First-principles data

Within r²SCAN, a Ga atom (bonded to 5 O at 1.89 to 1.99 Å) in amorphous InGaZnO4 generated with a cooling rate of 270 K/ps (defect-free quenched configuration #6) (remark: such values missed their lab check; a learned potential made the glass; the sign means little, as η is near 1) is found to have a ⁷¹Ga C_Q of -11.1 MHz and a η (EFG) of 0.99.

An O atom (in C4H10AlO4; bonded to C and Al; accepting an H bond from O) of the adsorbed product of the step O-AlMe(OiPr)* + O3 → O-Al(OiPr)(OOOMe)* (earlier: AlMe2(OiPr) monomer binds at O-H and loses Me as CH4) on α-cristobalite SiO2(101) with 4.9 single silanols per nm² (coverage 0.61 per nm²) was studied in r²SCAN on r²SCAN+rVV10 geometries (remark: the product may have lower forms), where its Bader effective charge of oxygen in the ground state equals -1.36 e, its net Bader charge of the core-ionized oxygen atom, core-hole charge included equals -0.77 e and its increase in the adsorbate's Bader electron population with the core hole (an overestimate of the charge transfer) equals 0.12.